Simulation summary

## one adsorbed Ag atom on an Cu(100) substrate
GGA-PBEsol results
remark: the same calculation in r2SCAN+rVV10 missed its lab check on metal adatoms
adatom adsorption energy E_ads (gas-phase atom as zero, negative if bound): -2.765 eV

## single Ag adatom on a (1×1) Ag monolayer on Ru(0001)
GGA-PBEsol results
remark: the same calculation in r2SCAN+rVV10 missed its lab check on metal adatoms; the added element's arrangement is assumed
adatom adsorption energy E_ads (gas-phase atom as zero, negative if bound): -2.358 eV

## isolated Cu adatom on W(110) with 0.25 ML of Cu substituted into the surface layer
r2SCAN+rVV10 results
remark: this method missed its lab check on metal adatoms; the added element's arrangement is assumed
adatom adsorption energy E_ads (gas-phase atom as zero, negative if bound): -4.046 eV

## a single Cr adatom on Mo(110)
RPBE results
remark: the same calculation in r2SCAN+rVV10 missed its lab check on metal adatoms; functionals disagree on its spin
adatom adsorption energy E_ads (gas-phase atom as zero, negative if bound): -2.689 eV